## monoclinic ordered WS0.25Se1.75 [Pm], +2.4% shear strain between [010] and [001]
LDA results
calculated smallest direct gap: 1.043 eV

## rhombohedral ordered Ga0.8Al0.2As [R3m]
PBE+D3(BJ) results
formation energy: -0.35 eV per atom

## trigonal WZrS3Se [P3m1]
rev-vdW-DF2 results
volume: 20.8 Å³ per atom

## trigonal ordered ZnSe0.25Te0.75 [P3m1]
PBEsol results
electron effective mass: 0.10 electron masses

## cubic Mg2Si
PBEsol+SOC results
remark: doubtful: the gap is so narrow that the bands may be crossed or inverted
calculated smallest direct gap: 1.837 eV
measured: smallest direct gap = 2.1 eV (fluorite, Γ15 to Γ1 transition, from optical spectra)

## WMo6C7 [Cm], -1% biaxial strain in the (100) plane
PBE results
density of states within about 0.4 eV of the Fermi level: 0.215 states/eV per atom
energy relative to the unstrained cell: 5.100 meV/atom
mean in-plane stress, positive in tension: -7.938 GPa

## AlSb [F-43m]
PBEsol results
Poisson's ratio (Hill average): 0.260
Vickers hardness (empirical estimate): 4.347 GPa
longitudinal speed of sound in a polycrystal: 4.657 km/s
transverse speed of sound in a polycrystal: 2.652 km/s
elastic Debye temperature: 281.9 K
measured: Poisson's ratio = 0.33 (zincblende), Knoop hardness = 3.92 GPa, longitudinal speed of sound = 4.85 km/s (298 K), transverse speed of sound = 2.84 km/s, Debye temperature = 292 K

## trigonal MgCdHgS3 [P3m1]
PET-OMAD-S (machine-learned potential) results
lowest optical phonon at the zone centre (negative if imaginary): 27.47 cm⁻¹